Computed values

When ordered Ta$_{0.4}$Nb$_{0.6}$C (space group Amm2, no. 38) is calculated with PET-OMAD-S (machine-learned potential), the formation enthalpy is -0.3 eV per atom.